Simulation summary

crystal	symmetry	system	functional	remark	result
quartz (silica)	P3₂21, No. 154	Vac_O–Al_Si pair, charge +1, atom: O with 1 Si at 1.61 Å and 1 Al at 1.68 Å, 1.7 Å from the defect	HSE06 ΔSCF on r2SCAN geometries	such values missed their lab check; an unsure alignment	O 1s core-level binding energy shift from the defect-free crystal -0.01 eV
amorphous indium gallium zinc oxide with an atomic ratio of In:Ga:Zn = 2:1:1	-	O atom (of a hydroxyl; neighbours Ga at 2.12 Å (which has 6 O), In at 2.18 Å (6 O), In at 2.33 Å (6 O); H at 0.978 Å; 0.98 Å from the defect) at interstitial H (charge +1; as a hydroxyl; nearest metals In at 2.6 Å, In at 2.8 Å, Ga at 2.8 Å, In at 2.9 Å and Ga at 3.1 Å)	r2SCAN ΔSCF	a learned potential made the glass; without the cell's charged background, about 0.2 eV higher per unit of positive charge	O 1s core-level shift (CLS) from the mean O binding energy in the pristine film 2.07 eV
rutile tin dioxide	P4₂/mnm, No. 136	S_O center, charge 0, atom: O with 3 Sn at 2.03 to 2.10 Å, 2.8 Å from the defect	HSE06 ΔSCF on r2SCAN geometries	such values missed their lab check	O 1s core-level binding energy shift from the defect-free crystal -0.24 eV
monoclinic HfO2(010) between TiN(001) electrodes with 3.7 more O per nm²	-	O atom (bonded to 1 Ti at 1.70 Å and 1 Mg at 1.96 Å with an angle of 127°; bonded to the added Mg; 2.0 Å into the monoclinic HfO2(010) from the electrode's outer plane) at Mg on Hf's site (3.2 Å into the monoclinic HfO2(010) from the electrode's outer plane) in a stack	LAK ΔSCF on r2SCAN geometries	atoms' shifts narrowly missed their lab check; one small model of the interface	O 1s CLS vs. the same atom with the defect absent -0.56 eV